First-principles data

LaZnPS (No. 166) / PBEsol (remark: without LO-TO splitting) / highest optical phonon frequency at Γ 293 cm-1
Ca4Mn3Zn (No. 25), under an applied pressure of 4.5 GPa / PBEsol+DMFT / largest long-lived d-shell local moment in the paramagnetic state 3.638 μB / maximum instantaneous local moment of a d shell 3.717 μB
SnSi2O6 (No. 21), C222 configuration, 33% heteroatomic pairs / HSE06 (remark: doubtful: it includes the strain energy of another functional's geometry) / energy per atom referenced to the C222-ordered phase with 67% unlike pairs 26.15 meV per atom
C4H6O2 (No. 43), under an applied pressure of 4 GPa / HSE06+D3 (remark: doubtful) / hole effective mass (harmonic mean over directions) 3.715 m₀
Ta3TiMn8In4 (No. 221) / PBEsol+SOC (remark: doubtful) / density of states N(E) averaged over approximately E_F ± 0.4 eV 0.874 states/eV per atom / largest atomic spin magnetic moment 1.362 μB / maximum absolute local orbital moment 0.047 μB
AgF2H (No. 166) / PBEsol / K_0 46 GPa
PbZrN2 (No. 166) / r2SCAN+SOC (remark: doubtful: the gap is so narrow that the bands may be inverted) / hole effective mass (harmonic mean over directions) 0.321 m₀
NiPd8In5 (No. 38) / PBEsol / ΔH_f -0.43 eV atom⁻¹